rhombohedral ordered Mg0.5Zn0.5Sn0.5Ge0.5O3 (R3) by rigid-ion Morse (force field) → Debye temperature derived from elastic moduli 534.6 K
orthorhombic SnSi2Ge3 (Imm2) by SevenNet-0 (machine-learned potential) → Debye temperature derived from elastic moduli 236.5 K
monoclinic ordered Sn0.4Ge0.6Se0.4S0.6 (Cm) by SevenNet-l3i5 (machine-learned potential) → Debye temperature derived from elastic moduli 159.7 K
monoclinic Hf2ZrGeSi2N8 (C2) by MACE-MPA-0 (machine-learned potential) → Debye temperature derived from elastic moduli 455.0 K
trigonal HfWCN (P3m1) by GGA-PBEsol → Debye temperature derived from elastic moduli 546.0 K
monoclinic ordered Sc0.6Al0.4N (C2/m) by SevenNet-0 (machine-learned potential) → Debye temperature derived from elastic moduli 850.2 K
orthorhombic ordered In0.6Al0.4As0.4Sb0.6 (Imm2) by GGA-PBE → Debye temperature derived from elastic moduli 235.9 K
2H-silicon carbide (P6_3mc) by GFN1-xTB (tight binding) → Debye temperature derived from elastic moduli 987.2 K; vs experiment: SiC (3C, F-43m): Debye temperature 1200 K (300 K)
L12 Pd3Pt (Pm-3m) by GGA-PBE → Debye temperature derived from elastic moduli 251.6 K
orthorhombic ordered Ba0.5Sr0.5Zr0.5Ti0.5O3 (Pmm2) by MACE-MPA-0 (machine-learned potential) → Debye temperature derived from elastic moduli 498.9 K
L12 PtAu3 by SevenNet-l3i5 (machine-learned potential) → Debye temperature derived from elastic moduli 161.7 K
rhombohedral MgScGaO4 (R3m) by GGA-PBEsol → Debye temperature derived from elastic moduli 592.1 K